crystal & system & theory & remark & change in adsorbate binding energy from the clean surface (positive = weakened, negative = strengthened) [eV] \\
\hline
H$_{2}$ on the (110) surface of molybdenum precovered with 8.0 oxygen atoms per nm² & slab cell with a surface area of 1.12 nm² & optB88-vdW//rev-vdW-DF2 & the same calculation in rev-vdW-DF2 missed its lab check on clean surfaces; it may split as it lands; it binds differently on the clean surface & 0.26 \\
NH2NH adsorbed on Ru(0001) precovered with 2.5 acac per nm² & 1.59 nm² cell, acac: acetylacetonate & r²SCAN+rVV10//rev-vdW-DF2 & the same calculation in rev-vdW-DF2 missed its lab check on clean surfaces; the clean surface's cell may differ in width & 0.71 \\